Calculated properties

compound, case, method, remark, result
monoclinic (P21/c) HfO2 with Gd on 6.25% of the cation sites and compensating vacancies on 1.56% of the O sites, "clamped to the polar phase's (111) plane at -1% biaxial strain, in its own lowest orientation, one quasi-random Hf30Gd2O63 cell", r²SCAN+rVV10, the monoclinic phase is strongly distorted, ECN of Gd 6.6; mean Gd bond length 2.312 Å; ECN of Hf 6.3; mean Hf bond length 2.115 Å; ECN of O 3.2; mean O bond length 2.125 Å
polar orthorhombic (Pca21) Hf0.5Zr0.5O2 with Gd on 6.25% of the cation sites and compensating vacancies on 1.56% of the O sites, "(111) film at -2% biaxial strain, one quasi-random Hf15Zr15Gd2O63 cell", r²SCAN+rVV10, -, ECN of Gd 6.4; mean Gd bond length 2.278 Å; ECN of Hf 6.7; mean Hf bond length 2.117 Å; ECN of Zr 6.6; mean Zr bond length 2.128 Å
"O-deficient, Gd-doped monoclinic ZrO2 (P21/c), 6.25% of cation sites holding Gd and 1.56% of O sites empty for charge neutrality", "fully relaxed Zr30Gd2O63 supercell, one special quasi-random structure", r²SCAN+rVV10, -, ECN of Gd 6.8; mean Gd bond length 2.298 Å; ECN of Zr 6.6; mean Zr bond length 2.139 Å; ECN of O 3.4; mean O bond length 2.146 Å
"antipolar orthorhombic (Pbca) ZrO2 doped with 6.25 cat.% Gd, charge-compensated by oxygen vacancies on 1.56% of the O sites", "εxx = εyy = +2% referred to the polar phase's (111) plane, this phase's own lowest-energy orientation, one SQS realization, Zr30Gd2O63", r²SCAN+rVV10, -, ECN of Gd 6.5; mean Gd bond length 2.319 Å; ECN of Zr 6.7; mean Zr bond length 2.159 Å; ECN of O 3.4; mean O bond length 2.164 Å
nonpolar orthorhombic Pbcn polymorph of HfO2 in which Gd occupies 3.12% and Sc occupies 3.12% of the metal sites while vacancies on 1.56% of the O sites maintain electroneutrality, "fully relaxed Hf30GdScO63 supercell, one special quasi-random structure", r²SCAN+rVV10, -, ECN of Gd 5.2; mean Gd bond length 2.266 Å; ECN of Hf 5.8; mean Hf bond length 2.078 Å; ECN of Sc 5.8; mean Sc bond length 2.120 Å
"tetragonal (P42/nmc) ZrO2 with Gd on 6.25% of the cation sites, Ge on 3.12% of the cation sites and compensating vacancies on 1.56% of the O sites", "stress-free, one quasi-random Zr29Gd2GeO63 cell", r²SCAN+rVV10, -, ECN of Gd 7.9; mean Gd bond length 2.348 Å; ECN of Zr 6.7; mean Zr bond length 2.153 Å; ECN of Ge 4.0; mean Ge bond length 1.786 Å
"vacancy-compensated antipolar Pbca-Hf0.5Zr0.5O2 (12.5 cation% Gd, 6.25 cation% Si, 3.12% of O sites vacant)", "fully relaxed Hf13Zr13Gd4Si2O62 supercell, one special quasi-random structure", r²SCAN+rVV10, -, ECN of Gd 6.7; mean Gd bond length 2.322 Å; ECN of Hf 6.5; mean Hf bond length 2.120 Å; ECN of Zr 6.4; mean Zr bond length 2.140 Å
"vacancy-compensated antipolar Pbca-Hf0.5Zr0.5O2 (6.25 cation% Gd, 3.12 cation% Si, 1.56% of O sites vacant)", "fully relaxed Zr15Hf14Gd2SiO63 supercell, one special quasi-random structure", r²SCAN+rVV10, -, ECN of Gd 6.8; mean Gd bond length 2.301 Å; ECN of Hf 6.7; mean Hf bond length 2.135 Å; ECN of Zr 6.6; mean Zr bond length 2.138 Å